Computed values

AlInGa2Sb4 (Pm) | revPBE+D3(BJ) | heat of formation -0.01 eV atom⁻¹
TiGeO$_4$ (Cmmm) | GGA-PBEsol | calculated E$_g$ 1.25 eV
Cs$_2$H$_4$AsPO$_8$ (Pm) | GGA-PBE (remark: doubtful: the cell and its end members may not have kept one structure) | mixing energy relative to CsH$_2$AsO$_4$ and CsH$_2$PO$_4$ in the P21/m structure 2.421 meV atom⁻¹
NiGe (R$\bar{3}$m), (11$\bar{2}$0)-oriented surface, 9.8 Å thin film | DFT-LDA | average DOS within approximately ±0.2 eV of the Fermi level 0.556 states/eV per atom